| Crystal | Symmetry | System | Functional | Remark | Result |
|---|---|---|---|---|---|
| V7Ir | Im-3m | - | DFT (r2SCAN) | - | bulk modulus 225 GPa |
| Cr₃Au₅ | Cmmm | (001) in-plane biaxial strain of +1.5% | DFT-PBEsol | not the ground state | net moment 1.5 μB/atom |